[r2SCAN] Fe2CoNi3 (space group P-3m1), (10-10) surface, 6.4 Å film: D(E) averaged from about 0.2 eV below to about 0.2 eV above E_F = 0.918 states/eV per atom, spin polarisation in the vicinity of the Fermi level = -69.45 %, maximum atom-resolved spin moment = 3.034 μ_B
[PET-OMat-S (machine-learned potential)] tetragonal MnCo4Ni4 (space group I4/mmm) (remark: without LO-TO splitting): top zone-centre optical mode = 260 cm^-1
[r2SCAN] InGa3P2As2 (space group Cm), (010) surface, 8.0 Å film: average nearest-neighbor distance ⟨d_NN⟩ = 2.385 Å, slab thickness d between the centres of the outermost atoms = 6.567 Å, min. internuclear distance = 2.317 Å
[LDA] AgZnGa (space group I4mm), Cd substituting for Zn, 1 in 9: D(E) averaged from about 0.4 eV below to about 0.4 eV above E_F = 0.243 states/eV per atom
[PBEsol] Y3PSe2, (10-10)-oriented film, slab thickness ca. 14 Å, Miller indices {211} referred to the underlying cubic lattice: work function φ = 3.40 eV
[LDA] Zr4N3 (space group I4/mmm), (100) surface, 11.4 Å film (remark: doubtful: it includes the strain energy of another functional's geometry): specific surface energy = 1.95 J/m2
[DD-r2SCANH] tetragonal Tl6SI4 (space group P4/mnc), neutral Tl vacancy defect (VTl) (site 1 of 2), simulation box of 44 atoms: calculated maximum bandgap in the neighbourhood of the Fermi energy = 2.123 eV, maximum atom-resolved spin moment = 0.183 μ_B [observed: undoped Tl6SI4 (P4/mnc): band gap 2.04 eV]
[r2SCAN+D3(BJ)] Hf2S3Se (space group P3m1), Bi substituting for Hf (site 4 of 4), 1 in 12: lattice constant a = 3.681 Å, lattice constant c = 23.98 Å, average nearest-neighbor distance at the 6-coordinate dopant site = 2.790 Å, relative variation of the volume per atom = 1.702 %
[r2SCAN] rhombohedral Nb9SeS8 (space group R3m), near configuration: D(E) averaged from about 0.4 eV below to about 0.4 eV above E_F = 0.588 states/eV per atom, pair interaction energy (negative = attractive) = -0.104 eV
[PBEsol+DMFT] Nb2RhCo (space group P4/mmm), neutral Co vacancy, 32-atom cell: largest local d moment surviving at long times in the paramagnet = 0.288 μ_B, largest unscreened (instantaneous) d-shell local moment = 1.745 μ_B
[PBEsol] Nb4Ru (space group P-1), neutral H interstitial, 35-atom cell, Ru-rich: formation energy E_f = -0.23 eV
[HSE06] NaLiCa2Tl2Sn2 (space group P-4m2): calculated E_g = 0.31 eV